{"formula": "C14H12F2MgO6", "sg": "No. 14", "xc": "r²SCAN+rVV10", "electrons per atom (filled shells, H 1s)": 0.6, "band centre from the valence band top (filled shells, H 1s) [eV]": -5.72, "electrons per atom (filled shells, C 2p)": 2.6, "band centre from the valence band top (filled shells, C 2p) [eV]": -4.40, "electrons per atom (filled shells, O 2p)": 4.9, "band centre from the valence band top (filled shells, O 2p) [eV]": -3.39}
{"formula": "Ba2La2MnW2O12", "sg": "R-3m", "xc": "r²SCAN+U", "electrons per atom (filled shells, Ba 5p)": 5.9, "band centre from the valence band top (filled shells, Ba 5p) [eV]": -12.79, "electrons per atom (filled shells, La 5d)": 1.1, "band centre from the valence band top (filled shells, La 5d) [eV]": -4.52, "electrons per atom (filled shells, La 4f)": 0.2, "band centre from the valence band top (filled shells, La 4f) [eV]": -3.45}
{"formula": "MgHf6Zr", "sg": "No. 38", "xc": "r²SCAN", "electrons per atom (filled shells, Hf 5d)": 3.1, "band centre from the Fermi level (filled shells, Hf 5d) [eV]": -1.50, "electrons per atom (filled shells, Zr 4d)": 3.2, "band centre from the Fermi level (filled shells, Zr 4d) [eV]": -1.42}
{"formula": "Hf3TiAs2P2", "sg": "P3m1", "xc": "r²SCAN", "electrons per atom (filled shells, Hf 5d)": 3.1, "electrons per atom (filled shells, Ti 3d)": 3.0, "band centre from the Fermi level (filled shells, Ti 3d) [eV]": -2.53, "electrons per atom (filled shells, As 4s)": 1.5, "band centre from the Fermi level (filled shells, As 4s) [eV]": -11.55, "electrons per atom (filled shells, As 4p)": 3.8}
{"formula": "KAcPdO3", "sg": "No. 12", "xc": "r²SCAN", "electrons per atom (filled shells, K 3p)": 5.9, "band centre from the valence band top (filled shells, K 3p) [eV]": -13.27, "electrons per atom (filled shells, Pd 4d)": 8.5, "band centre from the valence band top (filled shells, Pd 4d) [eV]": -2.52, "electrons per atom (filled shells, Ac 6d)": 1.1, "band centre from the valence band top (filled shells, Ac 6d) [eV]": -3.09}
{"formula": "Rh14IrPt", "sg": "No. 38", "xc": "r²SCAN", "electrons per atom (filled shells, Rh 4d)": 8.1, "band centre from the Fermi level (filled shells, Rh 4d) [eV]": -3.15, "electrons per atom (filled shells, Ir 5d)": 7.8, "band centre from the Fermi level (filled shells, Ir 5d) [eV]": -3.66, "electrons per atom (filled shells, Pt 5d)": 8.8, "band centre from the Fermi level (filled shells, Pt 5d) [eV]": -4.21}
{"formula": "MnPdAs2", "sg": "Pmn21", "xc": "r²SCAN", "electrons per atom (filled shells, As 4p)": 3.7, "band centre from the Fermi level (filled shells, As 4p) [eV]": -3.75}
{"formula": "Ti8Ta", "sg": "No. 139", "xc": "r²SCAN", "electrons per atom (filled shells, Ti 3d)": 2.9, "band centre from the Fermi level (filled shells, Ti 3d) [eV]": -1.25, "electrons per atom (filled shells, Ta 5d)": 4.3, "band centre from the Fermi level (filled shells, Ta 5d) [eV]": -1.72}
{"formula": "Tl2PaSb2Se6", "sg": "No. 12", "xc": "r²SCAN+rVV10", "electrons per atom (filled shells, Sb 5s)": 1.9, "band centre from the valence band top (filled shells, Sb 5s) [eV]": -8.97, "electrons per atom (filled shells, Sb 5p)": 2.3, "electrons per atom (filled shells, Se 4p)": 4.5, "band centre from the valence band top (filled shells, Se 4p) [eV]": -3.27}
{"formula": "BaCuCrS3", "sg": "P21/m", "xc": "r²SCAN", "electrons per atom (filled shells, Ba 5p)": 6.0, "band centre from the valence band top (filled shells, Ba 5p) [eV]": -13.49, "electrons per atom (filled shells, Cu 3d)": 9.7, "band centre from the valence band top (filled shells, Cu 3d) [eV]": -2.33, "electrons per atom (filled shells, Cr 3d)": 4.7, "band centre from the valence band top (filled shells, Cr 3d) [eV]": -2.95}
{"formula": "La2Cu2O2TeS", "sg": "P4mm", "xc": "r²SCAN", "electrons per atom (filled shells, S 3p)": 4.9, "band centre from the valence band top (filled shells, S 3p) [eV]": -4.18}
{"formula": "La2Pd4GaSi3", "sg": "No. 115", "xc": "r²SCAN", "electrons per atom (filled shells, La 5d)": 2.1, "band centre from the Fermi level (filled shells, La 5d) [eV]": -2.55, "electrons per atom (filled shells, La 4f)": 0.2, "band centre from the Fermi level (filled shells, La 4f) [eV]": -2.08, "electrons per atom (filled shells, Pd 4d)": 9.2, "band centre from the Fermi level (filled shells, Pd 4d) [eV]": -3.81}